Calculated properties

[HSE06-D3(BJ)//r2SCAN+rVV10] amorphous TiO2 film surface with an areal OH density of 4.1/nm², reaction O-H* + TiCl4 → O-TiCl3* + HCl at a full inhibitor layer of acetylacetone (enol) (bound by Hacac + OH* → C5H7O2* + H2O; 2.0 per nm²), 1.46 nm² cell (remark: not checked against measurements; from a constrained structure, not a true saddle; one patch of a glass that a learned potential made; the products lie above the transition state): transition-state energy (relative to the separated reactants) = -0.94 eV, shift of the transition-state energy by the inhibitor (inhibited less uninhibited surface, each at its best site) = 0.35 eV
[transition-state theory on rev-vdW-DF2//r2SCAN+rVV10] bare TiN(100), reaction [C6H5S]* + Mo(CO)6 → [C6H5S]Mo(CO)5* + CO at a full inhibitor layer of benzenethiol (bound by PhSH → C6H5S* + ½ H2; 2.8 per nm²), 1.78 nm² cell, gas at 10 Pa (remark: not checked against measurements; an unconfirmed saddle; its electronic state is in doubt; with estimated vibrations): Arrhenius activation energy of the reaction from the adsorbed state (250 °C) = 1.16 eV, log10 of the rate constant of the reaction from the adsorbed state in s⁻¹ (250 °C) = -0.6
[r2SCAN+rVV10] non-crystalline RuO2 skin on Ru(0001) carrying 3.8 OH groups per nm² (native oxide of ruthenium, modelled), tricarbonyl(trimethylenemethane)ruthenium adsorbed on a full inhibitor layer of butylphosphonic acid (bound by BuPO3H2 + OH* → PC4H10O3* + H2O; 3.8 per nm²), 1.57 nm² cell (remark: not checked against measurements; one patch of a glass that a learned potential made): molecular adsorption energy (negative if bound) = -0.73 eV
[transition-state theory on r2SCAN+rVV10] hydroxylated wurtzite ZnO(0001), with 5.6 bridging OH per nm², Mo(CO)6 adsorbed, 1.08 nm² cell (remark: not checked against measurements; the polar slab has an unscreened field): Arrhenius activation energy of molecular desorption (250 °C) = 0.48 eV, log10 of the prefactor of molecular desorption in s⁻¹ (250 °C) = 16.9, log10 of the rate constant of molecular desorption in s⁻¹ (150 °C) = 11.2, log10 of the rate constant of molecular desorption in s⁻¹ (250 °C) = 12.3, log10 of the rate constant of molecular desorption in s⁻¹ (350 °C) = 13.0
[HSE06-D3(BJ)//r2SCAN+rVV10] F/NH-terminated amorphous Si3N4 (4.3 F nm⁻², 4.3 NH nm⁻²), reaction N-H* + Ru(PhEt)(Et-chd) → N-Ru(PhEt)(Et-chd·H)* (Ru(PhEt)(Et-chd) = (1-ethyl-1,4-cyclohexadiene)(ethylbenzene)ruthenium), 1.16 nm² cell (remark: r2SCAN+rVV10 missed its lab check on barriers; a lower path may exist; its edge-sharing tetrahedra may be unusually reactive; one patch of a glass that a learned potential made; the saddle may be that of another motion; the slab has a lower form): transition-state energy (relative to the separated reactants) = 0.65 eV
[transition-state theory on ωB97M-V//r2SCAN+rVV10] amorphous Al2O3 with 7.2 OH per nm², MoO2Cl2 adsorbed on a full inhibitor layer of octylphosphonic acid (bound by OctPO3H2 → OctPO3H2*; 4.5 per nm²), 1.11 nm² cell, gas at 10 Pa (remark: not checked against measurements; one patch of a glass that a learned potential made; the reference layer relaxed to a lower form; the slab has a lower form; with estimated vibrations): log10 of the equilibrium fractional coverage by the intact molecule, ignoring reactions (400 °C) = -10.0
[r2SCAN+rVV10] clean tungsten (110) surface, reaction Hf(NMe2)4 → C8H23HfN4* + H* (by C-H scission; Hf(NMe2)4 = tetrakis(dimethylamido)hafnium) at a full inhibitor layer of (3-aminopropyl)triethoxysilane (bound by APTES → SiC7H18NO2* + C2H5O*; 1.3 per nm²), 1.48 nm² cell (remark: not checked against measurements; a product has no bond to the surface, and might desorb; the reference layer relaxed to a lower form): reaction energy (from the separated reactants to the adsorbed products) = 0.14 eV
[r2SCAN+rVV10] amorphous HfO2 with 6.7 OH per nm², reaction CoCp(CO)2 → Co(C5H5)(CO)* + CO (CoCp(CO)2 = dicarbonyl(cyclopentadienyl)cobalt), 1.19 nm² cell (remark: this method missed its lab check on barriers; a higher saddle may lie on the way; one patch of a glass that a learned potential made; other bonds change too; the saddle may be that of another motion): activation barrier (from the adsorbed state) = 1.58 eV, transition-state energy (relative to the separated reactants) = 0.56 eV
[r2SCAN+rVV10] clean molybdenum (110) surface, reaction Al(iBu)3 → C12H26Al* + H* (by C-H scission; Al(iBu)3 = triisobutylaluminium) at a full inhibitor layer of butanethiol (bound by BuSH → C4H9S* + ½ H2; 5.9 per nm²), less one molecule per cell,, 1.54 nm² cell (remark: an unconfirmed saddle): reacting C-H distance at the transition state = 1.62 Å, reacting H-Mo distance at the transition state = 2.13 Å, reacting C-Mo distance at the transition state = 2.49 Å
[optB88-vdW//r2SCAN+rVV10] bare Ru(0001), reaction [C2H3O2]* + Ru(acac)2(CO)2 → [C2H3O2]Ru(acac)2(CO)* + CO (Ru(acac)2(CO)2 = bis(acetylacetonato)dicarbonylruthenium) at a full inhibitor layer of acetic acid (bound by AcOH → C2H3O2* + ½ H2; 7.6 per nm²), 1.57 nm² cell (remark: not checked against measurements; a higher saddle may lie on the way; from a constrained structure, not a true saddle): transition-state energy (relative to the separated reactants) = 1.99 eV, activation barrier (from the adsorbed state) = 2.70 eV
[transition-state theory on HSE06-D3(BJ)//r2SCAN+rVV10] amorphous MoO3 with an OH density of 4.1 nm⁻², as a model of native Mo oxide, reaction Ru(EtCp)2 → C14H17Ru* + H* (by C-H scission; Ru(EtCp)2 = bis(ethylcyclopentadienyl)ruthenium) at a full inhibitor layer of acetic acid (bound by AcOH + OH* → C2H3O2* + H2O; 4.1 per nm²), 1.46 nm² cell, gas at 10 Pa (remark: not checked against measurements; a structure isn't fully relaxed; its electronic state is in doubt; one patch of a glass that a learned potential made; other bonds change too; the product can fall back, so it assumes a further step that takes 1 s; the reference layer relaxed to a lower form; with estimated vibrations): log10 of the net rate per site in s⁻¹, ignoring competing reactions (150 °C) = -4.8, log10 of the net rate per site in s⁻¹, ignoring competing reactions (250 °C) = -6.5, log10 of the net rate per site in s⁻¹, ignoring competing reactions (350 °C) = -7.7
[transition-state theory on rev-vdW-DF2//r2SCAN+rVV10] bare cubic TaN(100), distorted, reaction Ru(acac)3 → Ru(acac)2* + acac* (Ru(acac)3 = tris(acetylacetonato)ruthenium), 1.54 nm² cell, gas at 10 Pa (remark: this method missed its lab check on sticking probabilities; from a constrained structure, not a true saddle; its electronic state is in doubt; the ideal slab's distortion is peculiar to this cell; with estimated vibrations): log10 of the reverse rate constant in s⁻¹ (250 °C) = -7.0
[ωB97M-V//r2SCAN+rVV10] amorphous Ta2O5 with 4.7 OH per nm², dicarbonyl(methylcyclopentadienyl)(nitrosyl)molybdenum adsorbed, 1.27 nm² cell (remark: not checked against measurements; one patch of a glass that a learned potential made; the slab has a lower form): molecular adsorption energy (negative if bound) = -1.48 eV
[transition-state theory on rev-vdW-DF2//r2SCAN+rVV10] dried amorphous SiO2, with strained, exposed Si and 1.4 free OH per nm², reaction O-[C3H9Si]* + HfCl4 → O-HfCl3* + [C3H9Si]Cl at a full inhibitor layer of (dimethylamino)trimethylsilane (bound by SiMe3(NMe2) → SiC3H9* + C2H6N*; 0.7 per nm²), 1.45 nm² cell, gas at 10 Pa (remark: not checked against measurements; one patch of a glass that a learned potential made; the slab has a lower form; with estimated vibrations): log10 of the net rate per site in s⁻¹, ignoring competing reactions (150 °C) = -17.9, log10 of the net rate per site in s⁻¹, ignoring competing reactions (250 °C) = -14.7, log10 of the net rate per site in s⁻¹, ignoring competing reactions (350 °C) = -12.5
[r2SCAN+rVV10] bare NiAl(110), reaction BuSH → SH* + C4H9* (BuSH = butanethiol), 0.92 nm² cell (remark: not checked against measurements): reaction energy (from the separated reactants to the adsorbed products, with the surface annealed) = -1.29 eV
[transition-state theory on optB88-vdW//r2SCAN+rVV10] native oxide of Co metal (wurtzite CoO(0001) model, 5.7 bridging OH groups per nm²), tricarbonyl(trimethylenemethane)ruthenium adsorbed on a full inhibitor layer of 3-hexyne (bound by hexyne + H* → C6H11*; 2.8 per nm²), 1.40 nm² cell, gas at 10 Pa (remark: not checked against measurements; this method nearly closes the oxide's gap; with estimated vibrations): log10 of the equilibrium fractional coverage by the intact molecule, ignoring reactions (250 °C) = -9.5
[transition-state theory on optB88-vdW//r2SCAN+rVV10] AlN(0001), with NH2 on three in four of the top Al atoms and NH3 on the rest, carrying the product of N-H* + Ru(acac)2(CO)2 → N-Ru(acac)(CO)2* + Hacac, reaction Ru(acac)(CO)2* + H2 → RuH(CO)2* + Hacac, 1.00 nm² cell, gas at 10 Pa (remark: not checked against measurements; the polar slab has an unscreened field; the precursor's own reaction is doubtful): Arrhenius activation energy of desorption of the gaseous product (250 °C) = 0.87 eV, log10 of the rate constant of desorption of the gaseous product in s⁻¹ (250 °C) = 8.4
[optB88-vdW//r2SCAN+rVV10] clean rhodium (111) surface, reaction [C5H14NSi]* + Ru(EtCp)2 → EtCp* + [C5H14NSi]Ru(EtCp)* (Ru(EtCp)2 = bis(ethylcyclopentadienyl)ruthenium) at a full inhibitor layer of (dimethylamino)trimethylsilane (bound by SiMe3(NMe2) → SiC5H14N* + ½ H2; 2.0 per nm²), 0.99 nm² cell (remark: not checked against measurements; crowded by its periodic images; from a constrained structure, not a true saddle; its electronic state is in doubt; r2SCAN+rVV10's magnetism here may be an artefact): activation barrier (from the adsorbed state) = 6.16 eV
[ωB97M-V//r2SCAN+rVV10] hydroxylated monoclinic ZrO2(-111), with 4.5 bridging OH per nm², carrying the product of Ru(C6H6)(chd) → Ru(C6H6)* + chd, H2 adsorbed, 1.33 nm² cell (remark: not checked against measurements): molecular adsorption energy (negative if bound) = -0.20 eV
[HSE06-D3(BJ)//r2SCAN+rVV10] amorphous WO3 with 4.1 × 10¹⁴ OH/cm² (model of W native oxide), reaction MoCl5 → MoCl4* + Cl* at a full inhibitor layer of 3-hexyne (bound by hexyne + H* → C6H11*; 2.7 per nm²), 1.46 nm² cell (remark: not checked against measurements; one patch of a glass that a learned potential made): reaction energy (from the separated reactants to the adsorbed products) = -1.21 eV
[r2SCAN+rVV10] GaN(0001) with three OH and one H2O per four surface Ga atoms, reaction O-H* + MoO2Cl2 → O-MoOCl2(OH)*, 1.05 nm² cell (remark: this method missed its lab check on barriers; other bonds change too; the polar slab has an unscreened field; the slab has a lower form): transition-state energy (relative to the separated reactants) = -0.74 eV
[transition-state theory on optB88-vdW//r2SCAN+rVV10 (no better than guessing on published processes)] bare Mo(110) vs. GaN(0001) with θ(OH) = 0.75 and θ(H2O) = 0.25 per top Ga atom, initial uptake of MoF6 with no inhibitor, precursor at 10 Pa (remark: r2SCAN+rVV10 missed its lab check on sticking probabilities; first steps on ideal surfaces, not a film's selectivity; the slab has a lower form; this approach missed its lab check on selectivity; uptake on GaN may be too high; uptake on Mo(110) may be too high): log10 of the uptake rate on Mo(110) over that on GaN (250 °C) = 0.0, log10 of the uptake rate on Mo(110) over that on GaN (400 °C) = 0.0, log10 of the uptake rate on Mo(110) over that on GaN (550 °C) = 0.1
[transition-state theory on rev-vdW-DF2//r2SCAN+rVV10] clean copper (111) surface, reaction [C2H3O2]* + HfCp(OMe)3 → OMe* + [C2H3O2]Hf(C5H5)(OMe)2* (HfCp(OMe)3 = (cyclopentadienyl)trimethoxohafnium) at a full inhibitor layer of acetic acid (bound by AcOH → C2H3O2* + ½ H2; 6.7 per nm²), less one molecule per cell,, 1.48 nm² cell, gas at 10 Pa (remark: not checked against measurements; the product can fall back, so it assumes a further step that takes 1 s; with estimated vibrations): log10 of the net rate per site in s⁻¹, ignoring competing reactions (150 °C) = -13.4, log10 of the net rate per site in s⁻¹, ignoring competing reactions (250 °C) = -13.0, log10 of the net rate per site in s⁻¹, ignoring competing reactions (350 °C) = -13.5
[transition-state theory on rev-vdW-DF2//r2SCAN+rVV10] clean cobalt (0001) surface, tricarbonyl(trimethylenemethane)ruthenium adsorbed on a full inhibitor layer of butylphosphonic acid (bound by BuPO3H2 → PC4H10O3* + ½ H2; 5.4 per nm²), 1.47 nm² cell, gas at 10 Pa (remark: not checked against measurements; with estimated vibrations): log10 of the equilibrium fractional coverage by the intact molecule, ignoring reactions (250 °C) = -11.7